{"formula": "OH/H-terminated Si(100)-(2×1) (one of each per dimer, all OH on the same side of the dimer row)", "case": "Si atom (bonded to 2 Cl, and to O of the surface) of intact adsorbed SiCl2, coverage 0.85 per nm²", "xc": "r2SCAN on r2SCAN+rVV10 geometries", "remark": "the surface is metastable, as it has a lower form; at best metastable, as a reacted form is lower", "Si Bader charge (ground state) [e]": 1.55, "Bader charge on core-ionised Si, counting the hole's positive charge [e]": 1.51, "Bader electrons gained by the adsorbate upon core-hole creation (overestimates the charge transfer)": 0.33}
{"formula": "scandium trialuminide", "sg": "Pm-3m", "case": "Si on Sc's site at the coherent twin boundary on (111), a mirror twin", "xc": "r2SCAN (VASP)", "Bader charge of Si at the site nearest the fault plane [e]": -1.1, "distance from Si on the site closest to the fault plane to its nearest Al neighbor [Å]": 2.801, "off-site shift Δr(Si) at the site closest to the fault [Å]": 0.00, "net atomic charge of Si from Bader analysis, far from the fault [e]": -1.4, "shortest Si–Al bond length far from the fault [Å]": 2.670, "off-site shift Δr(Si) at a site remote from the fault [Å]": 0.24}
{"formula": "bare (0001)-oriented β-Si3N4 surface", "case": "surface Si atom (bonded to H and 3 N; 0.2 Å below the adsorbate-free surface's top heavy atom; one of 2 alike) beside reacted Si2H6 (split into SiH2 (on N and Si), H (on Si) and SiH3 (on N and Si)), coverage 0.67 per nm²", "xc": "r2SCAN on r2SCAN+rVV10 geometries", "remark": "the surface is metastable, as it has a lower form; other products may be lower", "Si Bader charge (ground state) [e]": 2.96, "Bader charge on core-ionised Si, counting the hole's positive charge [e]": 2.68, "initial-state Si 2p3/2 CLS range over like atoms (max − min) [eV]": 0.31}
{"formula": "Si0.5Ge0.5(100)-(2×1) with the dangling bond of every dimer atom saturated by one Cl", "case": "surface Si atom (bonded to 2 Si and Ge, and to O of the adsorbate; 3.4 Å below the adsorbate-free surface's top heavy atom) beside adsorbed atomic O, coverage 0.82 per nm²", "xc": "r2SCAN on r2SCAN+rVV10 geometries", "remark": "one random arrangement of the alloy; a bond of the surface opens", "Si Bader charge (ground state) [e]": 1.01, "Bader charge on core-ionised Si, counting the hole's positive charge [e]": -0.05}
{"formula": "ZrB2", "sg": "P6/mmm", "case": "Si migration by the vacancy mechanism, on Zr's site, paired with a vacancy of Zr", "xc": "r2SCAN meta-GGA", "QTAIM (Bader) net atomic charge of Si at the saddle point [e]": 0.44, "magnetic moment of Si at the transition state [μB]": 0, "relaxation volume at the saddle point [Å³]": -0.5, "minimum Si-B distance at the transition state [Å]": 2.22, "minimum Si-Zr distance at the transition state [Å]": 2.60}
{"formula": "silver", "sg": "Fm-3m", "case": "Si diffusing by the vacancy mechanism, on Ag's site, paired with a vacancy of Ag", "xc": "r2SCAN meta-GGA", "QTAIM charge of Si in the ground-state configuration [e]": 0.02, "magnetic moment of the silicon atom in the minimum-energy configuration [μB]": 0, "ground-state relaxation volume [Å³]": -8.9, "closest Si-Ag contact in the lowest-energy structure [Å]": 2.80}
{"formula": "platinum silicide", "sg": "Pnma", "case": "MnP-type structure, axes b < a < c", "xc": "r2SCAN meta-GGA", "Bader charge of Si on the site beside 6 Pt and 2 Si [e]": 1.17, "Bader charge of Pt on the site beside 6 Si and 4 Pt [e]": -1.17}
{"formula": "bare, unpassivated (001) surface of the C54 polymorph of TiSi2", "case": "Si atom (bonded to 2 Cl, and to 2 Si and 2 Ti of the surface) of intact adsorbed SiCl2, coverage 0.64 per nm²", "xc": "r2SCAN on r2SCAN+rVV10 geometries", "remark": "the thin slab distorts; the surface is metastable, as it has a lower form; at best metastable, as a reacted form is lower", "Si Bader charge (ground state) [e]": 0.68, "Bader charge on core-ionised Si, counting the hole's positive charge [e]": -0.51, "Bader electrons gained by the adsorbate upon core-hole creation (overestimates the charge transfer)": 1.78}
{"formula": "clean (100)-oriented TiN surface", "case": "Si atom (in C3H9Si; bonded to 3 C, and to N of the surface) of the adsorbed product of the step SiMe3(NHSiMe3) → SiMe3* + NHSiMe3*, coverage 0.86 per nm²", "xc": "r2SCAN on r2SCAN+rVV10 geometries", "remark": "the program warned about the relaxation's electronic state; the product may have lower forms; the hole is probably overscreened in this small cell", "Bader charge on core-ionised Si, counting the hole's positive charge [e]": 2.08, "Bader electrons gained by the adsorbate upon core-hole creation (overestimates the charge transfer)": 0.69}
{"formula": "a-InGaZnO4 (6.9 OH/nm²)", "case": "Si atom (in Cl2Si; bonded to 2 Cl, and to 2 O of the surface) of the adsorbed product of the step O-H* + O-SiCl3* → (O)2SiCl2* + HCl (earlier: SiCl4 binds at O-H and loses Cl as HCl), coverage 0.86 per nm²", "xc": "r2SCAN on r2SCAN+rVV10 geometries", "remark": "one small patch, and a learned potential made the glass; the surface is metastable, as it has a lower form; the product may have lower forms", "Si Bader charge (ground state) [e]": 3.06, "Bader charge on core-ionised Si, counting the hole's positive charge [e]": 2.91, "Bader electrons gained by the adsorbate upon core-hole creation (overestimates the charge transfer)": 0.48}
{"formula": "bare θ-TaN(0001), ending in Ta", "case": "Si atom (in C2H6Si; bonded to 2 C, and to 3 Ta of the surface) of reacted SiMe3Cl (split into C2H6Si (on Ta), CH3 (on Ta) and Cl (on Ta)), coverage 1.12 per nm²", "xc": "r2SCAN on r2SCAN+rVV10 geometries", "remark": "the surface is metastable, as it has a lower form; other products may be lower", "Si Bader charge (ground state) [e]": 0.97, "Bader charge on core-ionised Si, counting the hole's positive charge [e]": 0.21, "Bader electrons gained by the adsorbate upon core-hole creation (overestimates the charge transfer)": 1.11}
{"formula": "pristine Ta(110)", "case": "Si atom (in SiH; bonded to H, and to 4 Ta of the surface) of reacted SiH4 (split into SiH (on Ta) and 3 × H (on Ta)), coverage 0.81 per nm²", "xc": "r2SCAN on r2SCAN+rVV10 geometries", "remark": "other products may be lower", "Si Bader charge (ground state) [e]": 0.01, "Bader charge on core-ionised Si, counting the hole's positive charge [e]": -0.58, "Bader electrons gained by the adsorbate upon core-hole creation (overestimates the charge transfer)": 1.24}